Computed values

At the PBE level, a neutral Au vacancy in YAuO2 (P63/mmc) (under -1.5% of biaxial strain in the (0001) plane, 32-atom cell, from the pure elements) shows a defect formation enthalpy ΔH_f of 1.10 eV.